Simulation summary

- Cd<sub>2</sub>HgSeTe<sub>2</sub>(11-20) slab [P3m1, No. 156], slab thickness = 4.5 Å: HSEsol theoretical minimum vertical band gap 2.443 eV
- ordered Ta<sub>0.5</sub>Nb<sub>0.5</sub>(100) slab [P2<sub>1</sub>/m, No. 11], slab thickness = 8.4 Å: vdW-DF-C09 average DOS within approximately ±0.2 eV of the Fermi level 1.240 states/eV per atom